Calculated properties

Formula  Symmetry  System  Theory  Remark  Result
the gas-phase dissociative ionization e⁻ + Al(CH2Ph)Cl2 → Al(CH2Ph)Cl⁺ (rearranged) + Cl + 2 e⁻  -  -  PBE0-D3(BJ)//ωB97X-D3(BJ)  not checked against measurements  thermochemical threshold at 0 K 11.37 eV
zinc-blende Ge0.5Si0.5  -  In_Si defect  DD-RSH-CAM  may be too deep; this method missed its lab check  (-1/0) acceptor level above the valence band 0.27 eV; (-1/0) acceptor level below the conduction band 0.74 eV
ionizing electron–RuCl3(NH2) collision in the gas phase that yields the RuCl3 cation, a neutral NH2 fragment and 2 free electrons  -  -  PBE0-D3(BJ)//ωB97X-D3(BJ)  not checked against measurements  thermochemical threshold at 0 K 11.88 eV
zinc-blende boron monophosphide  F-43m  Cu_i defect, in the q = +1 charge state  r²SCAN + T-matrix  not checked against measurements  resonant frequency of phonon–defect scattering 3.7 THz
amorphous organosilicate dielectric (SiCOH) averaging 0.33 methyl groups per silicon atom (simulated as Si30C10O55H30)  -  reaction Si-O + HCl → Si-Cl + H-O of one molecule with one Si-O bond, for one representative 1.62 Å Si–O bond, attacked Si coordinated by 4 O, leaving O by 2 Si, Si–O–Si angle 132°  r²SCAN on r²SCAN+rVV10 geometries  barely checked against measurements; the glass is a bond-switching model; probably about 0.2 eV too low, to judge by coupled cluster on molecules; the highest of 2 saddles  relative TS energy ΔETS (w.r.t. the gas-phase reactant and guest-free glass) 1.71 eV; barrier height from the molecule's lowest-energy configuration adjacent to the bond 1.85 eV
α-cristobalite SiO2(101) with 4.9 single silanols per nm²  -  O atom (in CH4InO; bonded to H and In; accepting an H bond from O) of the adsorbed product of the step O-InMe2* + H2O → O-InMe(OH)* + CH4 (earlier: InMe3 binds at O-H and loses Me as CH4), coverage 0.61 per nm²  r²SCAN on r²SCAN+rVV10 geometries  the product may have lower forms  Bader charge on O in the ground state -1.25 e; Bader charge on core-ionised O, counting the hole's positive charge -0.93 e; change in adsorbate Bader electron population from the ground state to the core-hole state (overestimates electron transfer) 0.15
free-standing (001) slab of tetragonal (P42/nmc) HfO2 with 6 cation layers  -  indexed in a 3.6 × 3.6 × 5.2 Å basis, double-sided H2O adsorption, 2 per side per 25 Å² cell  r²SCAN on r²SCAN+rVV10 geometries  not checked against measurements; the film left that phase as it relaxed, and what it became depends on the search; sensitive to the arrangement of H  magnitude of the vacuum-level step across the film 0.82 eV
gaseous isopropoxodimethylaluminium dimer ([AlMe2(OiPr)]2)  -  Al atom (bonded to 2 O and 2 C; one of 2 alike), isolated molecule  RPBE ΔSCF on r²SCAN+rVV10 geometries  its lab check passed, but lacked some of these elements  Al 2p3/2 chemical shift referenced to the aluminum atom bonded to 3 Cl in the free AlCl3 molecule -3.63 eV
glassy InGaZnO4  -  In atom (with a share of the trapped electrons; neighbours O at 2.11, 2.26, 2.26 and 2.30 Å; nearest metal Zn at 2.55 Å; 1.87 Å from the defect) at an O vacancy holding one H (charge -1; as H on metal; the missing O was bonded to 3 In and 1 Zn; nearest metals Zn at 1.6 Å, In at 1.9 Å, In at 2.4 Å, In at 2.4 Å and Ga at 3.5 Å)  LAK on r²SCAN geometries  such values missed their lab check, which had only other elements; a learned potential made the glass; metals trap two of the electrons, and in HSE06 such forms are almost never as stable as charge +1  ¹¹⁵In NQCC (C_Q) -360 MHz; EFG asymmetry parameter η 0.20
gas-phase reaction HfF4(NH2Me) → HfF4 + MeNH2  -  -  a collision-limit estimate on PBE0-D3(BJ)  not checked against measurements  upper bound on log10(k∞/s⁻¹) at 200 °C 5.9; upper bound on log10(k∞/s⁻¹) at 300 °C 7.9; upper bound on log10(k∞/s⁻¹) at 400 °C 9.3
SiO2-covered 4H-SiC(1-100)  -  Si atom (bonded to 1 O at 1.66 Å and 3 C at 1.78 to 1.94 Å; 1.8 Å from the defect's centre; 0.1 Å into the 4H-SiC from the interface) at a C dangling bond (backed by three Si) (charge -1; 0.2 Å into the 4H-SiC from the interface) in a stack  r²SCAN ΔSCF on HSE06 geometries  atoms' shifts narrowly missed their lab check; one small model of the interface; the frozen core made Si's shifts 12% too large in test molecules  Si 2p binding energy minus its average over interior sites of the 4H-SiC without the defect -0.36 eV
orthorhombic nickel monosilicide  Pnma  freestanding 0.77 nm (100) film, 12-atomic-layer slab, both surfaces Si-terminated, unrelaxed spacing of 0.87 Å to the subsurface Ni layer, ordered F adlayer (5.4 atoms/nm²) on the top surface, T = 300 K, transport along [001]  RPBE on rescaled r²SCAN geometries  not checked against measurements  ballistic conductance per width G/W at -0.2 eV relative to the Fermi level 4.64 G₀/nm; ballistic conductance per width G/W at -0.1 eV relative to the Fermi level 4.10 G₀/nm; ballistic conductance per width G/W at +0.1 eV relative to the Fermi level 4.23 G₀/nm; ballistic conductance per width G/W at +0.2 eV relative to the Fermi level 3.60 G₀/nm
bare TiN(100) surface  -  bis(ethylcyclopentadienyl)ruthenium adsorbed on a full inhibitor layer of butanal (bound by butanal → C4H7O* + ½ H2; 5.6 per nm²), lateral cell area 1.78 nm², under 10 Pa of gas  transition-state theory on optB88-vdW//r²SCAN+rVV10  not checked against measurements; with estimated vibrations  log₁₀ of the equilibrium fractional surface coverage of the undissociated molecule at 250 °C, reactions excluded -5.0
rutile-structured TiO2 with 2 yttrium substituted for titanium and 1 missing oxygen atom per 8 formula units  -  epitaxial (110) film at 0% biaxial strain, lowest in energy of the configurations tested, Imm2, referred to ideal rutile axes, a ≤ b  r²SCAN+rVV10  this method missed its lab check; for one orientation of the dopants; r2SCAN+rVV10 missed a lab check of how strain shifts anatase's soft mode; undoped rutile TiO2 comes out much too soft  soft phonon frequency for polarization along a 251 cm⁻¹; wavenumber of the soft transverse optical phonon polarised along b 251 cm⁻¹; ω_soft (E ∥ c) 123 cm⁻¹; soft-mode fraction of the ionic dielectric constant along a 0.29; relative weight of the soft mode in the phonon part of the permittivity (E ∥ b) 0.29; soft-mode fraction of the ionic dielectric tensor component ε_ion,cc 0.27
gas-phase silylation Ir(acac)(cod) + Si2H6 → Ir(SiH3)(cod) + SiH3OC(CH3)(CHC(CH3)(O))  -  acac: acetylacetonate, cod: 1,5-cyclooctadiene  transition-state theory with Eckart tunneling on PW6B95-D3(BJ)//ωB97X-D3(BJ)  not checked against measurements; a far lower saddle may exist  common logarithm of the high-pressure limiting rate coefficient in cm³ molecule⁻¹ s⁻¹ at 100 °C -23.4; common logarithm of the high-pressure limiting rate coefficient in cm³ molecule⁻¹ s⁻¹ at 200 °C -20.3; common logarithm of the high-pressure limiting rate coefficient in cm³ molecule⁻¹ s⁻¹ at 300 °C -19.3; common logarithm of the high-pressure limiting rate coefficient in cm³ molecule⁻¹ s⁻¹ at 400 °C -18.6
hexagonal tantalum(III) nitride  P-6m2  Ru_N defect  r2SCAN  not checked against measurements; may not be converged with the cell's size  heat of solution of ruthenium (references: bulk Ru, N2) 11.10 eV
ZrO2  Pca21  interstitial Au  r2SCAN  the guest may have taken a host atom's site  QTAIM charge of the Au atom with the defect in the -1 charge state -0.50 e
ScCl2 surface species on ScSi(010) with Sc and Si in the topmost layer (axis lengths c < a < b)  -  -  rev-vdW-DF2  -  nearest-neighbour Sc_ads–Si_surf distance 2.59 Å; shortest bond between an Sc atom of the adsorbate and an Sc atom of the surface 3.35 Å; nearest-neighbour Cl_ads–Sc_surf distance 2.58 Å; d_Sc–Cl of the adsorbed species 2.46 Å
Ru(0001) slab carrying a complete H adlayer in the fcc hollows  -  reaction MoCl5 → MoCl4* + Cl*, lateral cell area 1.01 nm², under 10 Pa of gas  transition-state theory on optB88-vdW//r²SCAN+rVV10  r2SCAN+rVV10 missed its lab check on sticking probabilities; another reaction may be faster  log kb (base 10, backward reaction, s⁻¹) at 250 °C 7.5
S vacancy near the interface of a-HfO2 on ML WS2  -  1.5 Å into the monolayer WS2 from interface 1, total charge 0, reaction: the S vacancy + H2 → 2 H on its cations  r²SCAN+rVV10 + transition-state theory with a kT/h prefactor  one path at one site in one model; not checked against measurements  log10 of the forward rate constant (s⁻¹) from the ZPE-corrected barrier at 125 °C 4.9; log10 of the forward rate constant (s⁻¹) from the ZPE-corrected barrier at 400 °C 8.4; log10 of the ZPE-corrected reverse rate constant in s⁻¹ at 125 °C -0.7; log10 of the ZPE-corrected reverse rate constant in s⁻¹ at 400 °C 5.1
elementary step CH3C(O)CHCHCHCH* + O* → CH2C(O)CHCHCHCH* + OH* on Ir(211)  -  -  rev-vdW-DF2  the barrier may be too low, as DFT didn't follow the whole path  C-H bond length in the transition state (breaking bond) 1.52 Å; r(H···O) of the newly forming bond in the transition structure 1.13 Å; magnitude of the TS imaginary frequency with the slab atoms held fixed 742 cm⁻¹; q_ads(TS), net Bader charge -1.16 e; ΔZPE‡ (forward) -0.08 eV
Si(111), with one H on each top Si atom  -  C atom (in C2H5; bonded to 2 H and C, and to Si of the surface) of reacted C2H4 (turned into C2H5 (with H from the slab, on Si)), coverage 0.87 per nm²  PBEsol ΔSCF on r²SCAN+rVV10 geometries  not checked against measurements; other products may be lower  ΔEB(C 1s) relative to C coordinated by 2 H and one C in C2H4 gas -2.09 eV
gaseous InH2Ph  -  name: dihydrido(phenyl)indium  binary-encounter-Bethe (BEB) theory on Hartree-Fock orbitals with an ωB97M-V threshold  not checked against measurements  total EI cross section (70 eV) 17.3 Å²; total EI cross section (100 eV) 16.8 Å²; total EI cross section (200 eV) 13.4 Å²; total EI cross section (500 eV) 7.99 Å²; total EI cross section (1000 eV) 4.89 Å²
a regular Zn-O bond near the interface of amorphous HfO2 on amorphous InGaZn4O7  -  0.2 Å into the amorphous HfO2 from interface 1, total charge 0, reaction: among the atoms of Zn-O + H2O, a step that breaks O-Hf and O-H and forms Ga-O, Zn-O, Zn-O, O-Hf and O-H  HISS  one path at one site in one model; a more direct path may be much lower; an end point may not be fully relaxed; not checked against measurements  ETS relative to neutral site + H2O(g) 0.80 eV
Si substituting for Mo at the Σ5 (310)[001] symmetric tilt grain boundary in bcc Mo  -  one Si atom per 0.31 nm² of GB area, tension normal to the GB at 0 K, lateral lattice parameters fixed, 52-site bicrystal, minimum width 5.2 Å, GB spacing 13 Å, strain relative to the length of the clean bicrystal  r2SCAN  -  distance between the Mo-Mo neighbours that the load stretches most (at 0% strain) 2.80 Å; radius of the largest cavity at a strain of 0%, from its centre to the nearest nucleus 2.1 Å
Co at the Σ9 (221)[1-10] symmetric tilt grain boundary in fcc Cu  -  substituting for Cu, 2.61 solute atoms per nm²  r²SCAN + Landauer transport  this method missed its lab check on pure metals' clean boundaries; the solute hardly binds there; the solute's site lies off the boundary plane; the functionals differ widely on the added resistance; what a magnetic solute adds depends strongly on the functional; may not be converged  added area-specific resistance vs. the undoped boundary 0.056 fΩ m²; Sharvin-corrected specific resistance 0.304 fΩ m²; 1 − T̄ (T̄ = mean electron transmission probability) 25.8 %; Landauer–Büttiker conductance per unit area 0.8466 ×10¹⁵ S/m²
cubic elemental rhodium  Fm-3m  substitutional La on the Rh site at the maximum of the generalized stacking fault energy (GSFE) curve for 1/6[11-2] slip on the (111) plane  r2SCAN  not checked against measurements  E_seg at the site nearest the fault plane, negative for binding -0.476 eV; change in fault energy per 1% of sites, estimated for a dilute random solid solution -31.3 mJ/m²
beta-trisilicon tetranitride  -  N_i defect, M_tot = 0 μ_B at q = -1, M_tot = 1 μ_B at q = -2, metastable state at q = -1  DD-r²SCAN  one charge is never the lowest (negative U); from an extrapolated curve; such barriers missed their lab check, and real ones can be far lower  classical barrier for electron capture at charge state -1 (configuration-coordinate diagram) 0.24 eV; Marcus-theory energy barrier to electron capture, initial charge -1 0.10 eV; Marcus barrier for valence-band hole capture by the -2 charge state 0.13 eV
gaseous IrCp(CO)2  -  name: dicarbonyl(cyclopentadienyl)iridium  ωB97X-D3(BJ)  -  smallest iridium–carbon internuclear separation (central atom to ligand) 1.858 Å; largest Ir–C separation between centre and ligand 2.293 Å; angle between two Ir–C bonds 89 deg; carbon–iridium–cyclopentadienyl angle 135 deg
Nb-for-Ti substitution at the (100) 180° domain wall of tetragonal PbTiO3  -  a and b fixed to the SrTiO3 lattice, q = +1, defect site (0.5, 0.5, 0.5) in the paraelectric reference cell, 65 Å² of wall per defect  LDA on r²SCAN+rVV10 geometries  not checked against measurements; uncorrected for its images' field, which can attract the wall  binding energy between defect and domain wall, Eb > 0 for attraction 0.028 eV; absolute energy difference between the two domains 0.002 eV
Rh on Ni's site in amorphous Ni50Zr50  -  mean over sites  RPBE on r²SCAN geometries  not checked against measurements; a learned potential made the glass; only 2 sites gave a value  formation energy of the substitutional atom, bulk Rh and Ni references -0.67 eV
C on Sb's site in free-standing monolayer antimonene (buckled honeycomb)  -  -  dielectric-dependent range-separated hybrid r²SCAN  such values missed their lab check  (0/+1) donor level above the valence band 0.13 eV; (0/+1) donor level below the conduction band 2.39 eV; (+1/0) transition level referenced to vacuum -5.50 eV; (-1/0) acceptor level above the valence band 1.91 eV; (-1/0) acceptor level below the conduction band 0.62 eV; (0/-1) transition level referenced to vacuum -3.72 eV